Simulation summary

[TASK] an O vacancy with added 2 H near the interface of amorphous HfO2 on amorphous InGa3Zn2O8, 5.8 Å into the amorphous HfO2 from interface 1 (remark: one site in one model; shallow levels aren't counted; the passivant doesn't stay bonded at the defect): stable charge state at the a-InGa3Zn2O8 VBM = 4 e, stable charge state with the Fermi level at the conduction band minimum of a-InGa3Zn2O8 = 2 e
[DFT-HSE06] near-interface W_Ga plus H in an a-Al2O3/a-InGa3Zn2O8 stack, 6.3 Å into the a-InGa3Zn2O8 from interface 1 (remark: one site in one model; shallow levels aren't counted; includes a wider rearrangement of the stack): stable charge state at the a-InGa3Zn2O8 VBM = 4 e, stable charge state with the Fermi level at the conduction band minimum of a-InGa3Zn2O8 = 3 e